LDA predicts that substitutional Sn on the In site in InGa2N3 (Pmn21, No. 31) (1 of 4 replaced) (remark: doubtful: it includes the strain energy of another functional's geometry) has a substitution energy E_sub of 1.03 eV.
BEEF-vdW predicts that substitutional Ge on the Ga site in Ti10Ga6C (P-31m, No. 162) (1 of 18 replaced) has a N(E) within ~0.4 eV of EF of 0.939 states/eV per atom.
r2SCAN+rVV10 gives a freestanding sheet of GeBiSbTe4 (C2/m, No. 12) (2-layer stack) an EA of 4.22 eV.
MACE-MPA-0 (machine-learned potential) predicts that MgAgCu2 (I-4m2, No. 119) has an isotropic shear modulus μ (Hill approximation) of 21.70 GPa, a polycrystalline Young's modulus (Hill) of 60.00 GPa, a C11 of 93.51 GPa, a C12 of 88.85 GPa, a C13 of 74.78 GPa and a C33 of 102.5 GPa.
r2SCAN predicts that the (001) surface of RbReO4 (I41/a) (16.2 Å film) has a surface formation energy of 0.18 J/m^2.
HSE06 gives the (10-10) surface of Zr3Co2Cu3 (P-62m, No. 189) (t_film = 5.7 Å) a computed Eg of 0.00 eV.
r2SCAN gives Pt2SnGeSe2 (P21) a computed Eg of 0.36 eV.
HSE06 predicts that the (100) surface of Zn2Ga2Al3 (C2/m, No. 12) (t_film = 17.1 Å) has a N(E) within ~0.2 eV of EF of 0.323 states/eV per atom.
r2SCAN+rVV10 predicts that substitutional Fe on the Ga site (site 3 of 5) in Ga7BAs4Sb4 (Amm2, No. 38) (1 of 14 replaced) (remark: doubtful: it includes the strain energy of another functional's geometry) has a substitution energy E_sub of 1.60 eV.
MS-PBEl gives a neutral Ga-site vacancy in TaMn4Ga (F-43m, No. 216) (supercell of 24 atoms) a N(E) within ~0.4 eV of EF of 0.933 states/eV per atom, a spin polarization near the Fermi level of 38.11 %, a net magnetic moment of the simulation cell (spin only) of 12.84 Bohr magnetons and a maximum local spin moment of 1.424 Bohr magnetons.
LDA predicts that a freestanding sheet of Pt2STe3 (C2/m, No. 12) (2-layer stack) has a N(E) within ~0.2 eV of EF of 0.128 states/eV per atom.
v2-sregTM predicts that a neutral O self-interstitial in Ir2HgO6 (P-31m, No. 162) (supercell of 27 atoms) has a N(E) within ~0.4 eV of EF of 0.622 states/eV per atom, a spin polarization near the Fermi level of -2.71 %, a net magnetic moment of the simulation cell (spin only) of 5.195 Bohr magnetons and a maximum local spin moment of 0.700 Bohr magnetons.